Calculated properties

intact H2 molecule in the interstitial space of amorphous In–Ga–Zn oxide (In/Ga/Zn = 2/1/2), mean over sites beside voids
functional: DD-PBE0 + transition-state theory with r²SCAN prefactors
remark: a learned potential made the glass; not checked against measurements
log₁₀(k/s⁻¹), H2 to M–H + hydroxyl via the lowest barrier, charge state 0, 100 °C: 7.4
log₁₀(k/s⁻¹), H2 to M–H + hydroxyl via the lowest barrier, charge state 0, 250 °C: 8.7
log₁₀(k/s⁻¹), H2 to M–H + hydroxyl via the lowest barrier, charge state 0, 400 °C: 9.5

an O vacancy holding one H in amorphous In-Ga-Zn oxide (In:Ga:Zn = 1:4:1), mean over sites
functional: HSE06 + transition-state theory with r²SCAN prefactors
remark: a learned potential made the glass; not checked against measurements
order of magnitude (log10) of the per-second rate of the lowest-barrier hop from H on metal to hydroxyl at 100 °C, charge +1: -3.6
order of magnitude (log10) of the per-second rate of the lowest-barrier hop from H on metal to hydroxyl at 250 °C, charge +1: 1.1
order of magnitude (log10) of the per-second rate of the lowest-barrier hop from H on metal to hydroxyl at 400 °C, charge +1: 3.8